DFT results

| crystal | space group | case | functional | result |
|---|---|---|---|---|
| YNiCuSi2 | I-4m2 | (100) surface, 11.8 Å film | HSE06 hybrid DFT | DOS near E_F (about ±0.2 eV) 0.393 states/eV per atom |
| BaPd2P4(100) surface | I4/mmm | 3.4 Å thick film | r2SCAN meta-GGA | surface energy σ 0.81 J m-2 |
| La2Pt3NiAl4 | P-4m2 | neutral platinum vacancy (V_Pt) (5-fold site), 30-site supercell, all Δμ = 0 relative to the elemental phases | PET-MAD-S 1.6 (machine-learned potential) | E_f 3.11 eV |
| Ti8AlC4 | C2/m | neutral hydrogen interstitial defect (H_i), 26-atom supercell | TM | DOS near E_F (about ±0.4 eV) 0.549 states/eV per atom |
| Ni2AuIn4 | R-3m | - | PET-OMat-S (machine-learned potential) | bulk modulus 73 GPa |
| BaWO4 | P21/m | N substituting for O (site 2 of 3), 1 in 16 | DFT (PBEsol) | energy of substitution 4.65 eV |
| YWC2(110) surface | Pnma | 7.2 Å thick film | r2SCAN meta-GGA | surface energy σ 2.45 J m-2 |
| ScPt3Al2(10-10) surface | P6_3/mmc | 11.1 Å thick film | DFT (PBEsol) | DOS near E_F (about ±0.2 eV) 0.542 states/eV per atom |
| Rb2Se5(010) surface | C2/m | 21.2 Å thick film | revTPSS | electron affinity 3.32 eV |
| ordered Ba0.5Ca0.5As(11-20) surface | P-6m2 | 9.5 Å thick film | PET-OMat-S+D3(BJ) (machine-learned potential) | surface energy σ 0.84 J m-2 |
| TlMnAsI6 | P312 | - | PET-OMat-S (machine-learned potential) | elastic modulus C44 5.50 GPa; Voigt-Reuss-Hill Poisson ratio ν_VRH 0.300; polycrystalline longitudinal sound velocity 2.063 km s⁻¹; transverse elastic wave velocity in the polycrystal 1.102 km s⁻¹; elastic-constant Debye temperature T_D 105.5 K |
| K3Mg2ZnAs3O12 | C2 | - | MACE-MPA-0 (machine-learned potential) | arithmetic mean of the Voigt and Reuss shear moduli 18.37 GPa; aggregate Young's modulus Y (VRH) 48.76 GPa; highest phonon frequency at q = 0 for the cell used in the calculation 870.6 cm⁻¹; alloy formation enthalpy from the I-4 parent compounds KMgAsO4 and KZnAsO4 0.300 meV per atom; Voigt-Reuss-Hill Poisson ratio ν_VRH 0.327; polycrystalline longitudinal sound velocity 5.042 km s⁻¹ |